{"compound": "monoclinic HfO2", "space_group": "P21/c", "system": "Al on Hf's site next to Nb on Hf's site, charge +1, spin 1/2, about C1 symmetry, nucleus: Hf with 7 O at 2.03 to 2.28 Å, 2.28 Å from the atom with the most spin", "method": "DD-PBE0 on HSE06 geometries", "remark": "a lower, rearranged state exists", "atomic spin population (Voronoi partitioning) [electrons]": -0.011}
{"compound": "monoclinic ZrO2", "system": "fluorine–nitrogen defect pair (F_O–N_O), charge -1, spin 1/2, on the O site with 4 Zr at a mean 2.21 Å and the O site with 3 Zr at a mean 2.09 Å, about C1 symmetry, nucleus: Zr with 7 O at 2.05 to 2.30 Å, 3.3 Å from the atom with the most spin", "method": "PBEsol on HSE06 geometries", "atomic spin population (Voronoi partitioning) [electrons]": 0.070}
{"compound": "4H-SiC", "system": "fluorine–titanium defect pair (F_C–Ti_Si), 4H polytype, charge 0, spin 1/2, on the hexagonal site of Si and the quasi-cubic site of C, about Cs symmetry, nucleus: Si with 4 C at 1.86 to 1.91 Å, 3.09 Å from the atom with the most spin, mean of 2 alike", "method": "PBEsol on HSE06 geometries", "atomic spin population (Voronoi partitioning) [electrons]": 0.013}
{"compound": "Si2N2O", "space_group": "Cmc21", "system": "substitutional vanadium impurity at the silicon site, charge -1, spin 1, about C1 symmetry, nucleus: Si with 1 O at 1.63 Å and 3 N at 1.68 to 1.74 Å, 3.06 Å from the atom with the most spin", "method": "HSE06", "atomic spin population (Voronoi partitioning) [electrons]": 0.006, "PAW-sphere s spin population of the atom [electrons]": 0.003, "integrated p spin density inside the atomic PAW sphere [electrons]": 0.004, "integrated d spin density inside the atomic PAW sphere [electrons]": 0.001}
{"compound": "zinc-blende InP", "system": "sulfur–vacancy defect pair (S_P–V_In), charge 0, spin 1, about Cs symmetry, nucleus: In with 4 P at 2.54 to 2.57 Å, 2.56 Å from the atom with the most spin, mean of 2 alike", "method": "r2SCAN on HSE06 geometries", "remark": "the ground state is unsure", "atomic spin population (Voronoi partitioning) [electrons]": 0.001}
{"compound": "wurtzite ZnO", "space_group": "P63mc", "system": "silver–sodium defect pair (Ag_Zn–Na_Zn), charge 0, spin 1, about Cs symmetry, nucleus: Ag with 4 O at 2.06 to 2.13 Å, part of the defect and with the most spin", "method": "r2SCAN on HSE06 geometries", "atomic spin population (Voronoi partitioning) [electrons]": 0.538}
{"compound": "rutile TiO2", "system": "substitutional rhodium impurity at the titanium site (Rh_Ti), charge +1, spin 1, about Cs symmetry, nucleus: Ti with 6 O at 1.92 to 2.04 Å, 2.99 Å from the atom with the most spin, mean of 2 alike", "method": "r2SCAN on HSE06 geometries", "atomic spin population (Voronoi partitioning) [electrons]": -0.007}
{"compound": "low quartz (SiO2)", "system": "carbon–zirconium defect pair (C_Si–Zr_Si), charge +1, spin 1/2, about C1 symmetry, nucleus: Si with 4 O at 1.61 to 1.62 Å, 3.91 Å from the atom with the most spin", "method": "PBEsol on HSE06 geometries", "atomic spin population (Voronoi partitioning) [electrons]": 0.000}
{"compound": "HfSiO4", "space_group": "I41/amd", "system": "F on O's site next to N on O's site, charge +1, spin 1/2, about Cs symmetry, nucleus: Hf with 6 O at 2.05 to 2.24 Å, 1 N at 2.19 Å and 1 F at 2.61 Å, 2.19 Å from the atom with the most spin", "method": "HSE06", "atomic spin population (Voronoi partitioning) [electrons]": -0.004, "PAW-sphere s spin population of the atom [electrons]": -0.001, "integrated p spin density inside the atomic PAW sphere [electrons]": -0.001, "integrated d spin density inside the atomic PAW sphere [electrons]": -0.005}
{"compound": "rutile SnO2", "system": "nitrogen–zinc defect pair (N_O–Zn_Sn), charge 0, spin 1/2, about C1 symmetry, nucleus: Sn with 5 O at 2.03 to 2.08 Å and 1 N at 2.17 Å, 2.17 Å from the atom with the most spin", "method": "PBEsol on HSE06 geometries", "atomic spin population (Voronoi partitioning) [electrons]": -0.001}
{"compound": "zinc-blende GaAs", "space_group": "F-43m", "system": "O on As's site next to Si on Ga's site, charge +1, spin 1/2, about C1 symmetry, nucleus: Ga with 3 As at 2.40 to 2.42 Å, 4.14 Å from the atom with the most spin", "method": "r2SCAN on HSE06 geometries", "remark": "this charge is never the stable one", "atomic spin population (Voronoi partitioning) [electrons]": 0.077}
{"compound": "wurtzite AlN", "space_group": "P63mc", "system": "hafnium–zinc defect pair (Hf_Al–Zn_Al), charge +1, spin 1/2, about Cs symmetry, nucleus: Hf with 5 N at 2.02 to 2.94 Å, part of the defect, 4.98 Å from the atom with the most spin", "method": "PBEsol on HSE06 geometries", "atomic spin population (Voronoi partitioning) [electrons]": 0.004}
{"compound": "zinc-blende GaP", "space_group": "F-43m", "system": "gallium antisite on the phosphorus site (Ga_P), charge +1, spin 3/2, about Td symmetry, nucleus: P with 4 Ga at 2.36 Å, 6.68 Å from the atom with the most spin, mean of 12 alike", "method": "r2SCAN on HSE06 geometries", "remark": "the ground state is unsure", "atomic spin population (Voronoi partitioning) [electrons]": 0.001}
{"compound": "diamond cubic Si", "space_group": "Fd-3m", "system": "interstitial Rh, charge +1, spin 1, about Td symmetry, nucleus: Si with 4 Si at 2.33 to 2.35 Å, 4.82 Å from the atom with the most spin, mean of 4 alike", "method": "r2SCAN on HSE06 geometries", "atomic spin population (Voronoi partitioning) [electrons]": 0.001}
{"compound": "cubic Y2O3", "space_group": "Ia-3", "system": "fluorine–hafnium defect pair (F_O–Hf_Y), charge -2, spin 1, on the Y site with 6 O at a mean 2.28 Å, about C1 symmetry, nucleus: Hf with 5 O at 2.09 to 2.24 Å, part of the defect, 3.72 Å from the atom with the most spin", "method": "HSE06", "atomic spin population (Voronoi partitioning) [electrons]": 0.136, "integrated p spin density inside the atomic PAW sphere [electrons]": 0.004, "integrated d spin density inside the atomic PAW sphere [electrons]": 0.058}
{"compound": "diamond-cubic Ge", "space_group": "Fd-3m", "system": "sulfur-vacancy complex (S_Ge–V_Ge), at the measured lattice, charge -1, spin 1/2, about Cs symmetry, nucleus: Ge with 4 Ge at 2.45 to 2.46 Å, 4.28 Å from the atom with the most spin, mean of 2 alike", "method": "r2SCAN on HSE06 geometries", "remark": "probably depends on the cell's size; sensitive to the k-mesh", "atomic spin population (Voronoi partitioning) [electrons]": 0.021}
{"compound": "ordered Hf0.5Zr0.5O2", "space_group": "Pc", "system": "magnesium–tungsten defect pair (Mg_Hf–W_Hf), polar orthorhombic phase, Hf and Zr in alternate (001) planes, charge -1, spin 1/2, about C1 symmetry, nucleus: Zr with 7 O at 2.02 to 2.26 Å, 3.44 Å from the atom with the most spin", "method": "PBEsol on HSE06 geometries", "atomic spin population (Voronoi partitioning) [electrons]": 0.007}
{"compound": "zircon (ZrSiO4)", "system": "phosphorus–hydrogen defect pair (P_Si–H_i), charge -1, spin 1/2, about C1 symmetry, nucleus: Zr with 8 O at 2.20 to 2.36 Å, with the most spin", "method": "r2SCAN on HSE06 geometries", "remark": "this charge is never the stable one", "atomic spin population (Voronoi partitioning) [electrons]": 0.627}
{"compound": "cubic diamond (C)", "system": "niobium substitutional (Nb_C), charge -1, spin 1, about Td symmetry, nucleus: C with 4 C at 1.54 to 1.56 Å, 2.96 Å from the atom with the most spin, mean of 12 alike", "method": "r2SCAN on HSE06 geometries", "atomic spin population (Voronoi partitioning) [electrons]": 0.006}
{"compound": "α-Al2O3", "system": "carbon–carbon defect pair (C_O–C_O), charge +1, spin 1/2, about C1 symmetry, nucleus: Al with 5 O at 1.86 to 1.98 Å and 1 C at 2.04 Å, 2.04 Å from the atom with the most spin", "method": "HSE06", "atomic spin population (Voronoi partitioning) [electrons]": 0.033, "PAW-sphere s spin population of the atom [electrons]": 0.008, "integrated p spin density inside the atomic PAW sphere [electrons]": 0.011, "integrated d spin density inside the atomic PAW sphere [electrons]": 0.005}
{"compound": "antiferrodistortive TiSrO3", "system": "substitutional technetium impurity at the titanium site (Tc_Ti), charge +2, spin 1/2, about C1 symmetry, nucleus: Ti with 6 O at 1.89 to 2.01 Å, 3.94 Å from the atom with the most spin", "method": "DD-PBE0 on HSE06 geometries", "remark": "some of the distortion may be the host's own", "atomic spin population (Voronoi partitioning) [electrons]": 0.005}
{"compound": "A-type La2O3", "system": "nitrogen–nitrogen defect pair (N_O–N_O), charge +2, spin 1, on the O site with 6 La at a mean 2.73 Å and the O site with 4 La at a mean 2.39 Å, about Cs symmetry, nucleus: La with 6 O at 2.31 to 2.75 Å and 1 N at 2.70 Å, 2.7 Å from the atom with the most spin", "method": "r2SCAN on HSE06 geometries", "atomic spin population (Voronoi partitioning) [electrons]": 0.032}
{"compound": "beta-Si3N4", "system": "carbon–silicon defect pair (C_N–Si_N), charge -1, spin 1/2, on the N site with 3 Si at a mean 1.73 Å and the N site with 3 Si at a mean 1.73 Å, about C1 symmetry, nucleus: Si with 3 N at 1.74 to 1.79 Å and 1 C at 1.86 Å, 2.79 Å from the atom with the most spin", "method": "HSE06", "remark": "this charge is never the stable one", "atomic spin population (Voronoi partitioning) [electrons]": 0.070, "PAW-sphere s spin population of the atom [electrons]": 0.002, "integrated p spin density inside the atomic PAW sphere [electrons]": 0.012, "integrated d spin density inside the atomic PAW sphere [electrons]": 0.013}
{"compound": "quartz-type GeO2", "system": "substitutional titanium impurity at the germanium site (Ti_Ge), charge +1, spin 1/2, about C1 symmetry, nucleus: Ti with 4 O at 1.76 to 1.99 Å, part of the defect, 1.99 Å from the atom with the most spin", "method": "r2SCAN on HSE06 geometries", "remark": "a lower, rearranged state exists", "atomic spin population (Voronoi partitioning) [electrons]": -0.044}